substitutional C atom in the top layer of Ta(110), carbon relaxes away from the ideal site by BEEF-vdW on rescaled rev-vdW-DF2 geometries (remark: the same calculation in rev-vdW-DF2 missed its lab check on pure metals) => energy cost of replacing one tantalum atom by carbon, relative to gaseous CH4 less 2 H2 and to solid tantalum 1.44 eV, E_seg (vs. equivalent site 4.6 Å deep, negative when this site is preferred) -1.66 eV
wurtzite AlN with Mg on 25% of the cation sites and Hf on 25% of the cation sites, with the dopants confined to every second basal plane, stress-free, Al24Mg12Hf12N48 cell by r2SCAN+rVV10 => average Bader charge of Mg 1.69 e, average Bader charge of Al 2.48 e, average Bader charge of Hf 2.30 e, average Bader charge of N -2.24 e
gas-phase dissociative electron attachment e⁻ + PMe2(NHMe) → PMe2⁻ + NHMe by B2GP-PLYP-D3(BJ)//ωB97X-D3(BJ) (remark: not checked against measurements) => Eth (thermochemical, 0 K) 2.63 eV
IrAl (space group Pm-3m), random vacancies on the Ir sublattice, concentration 24% on the iridium sublattice, 11.8 per 100 sites overall by GGA-PBEsol => crystal density 11.1 g/cm³, volume change relative to the perfect crystal with the same number of lattice sites (uncertainty at least 0.5 percentage points) -3.0 %